Computed values

[hybrid DFT (HSE06)] baddeleyite-type hafnium dioxide, osmium on the hafnium site, charge -1, spin 1/2, about C1 symmetry, nucleus: Os with 6 O at 2.01 to 2.21 Å, part of the defect and with the most spin (remark: transition-metal guests' couplings missed their lab check; the orbital term is left out, and may be large; the isotropic part lacks core polarization; in a test radical the isotropic part was over 25% off the all-electron value): axial ¹⁸⁹Os hyperfine coupling b (A∥ = a + 2b) = 68.7 MHz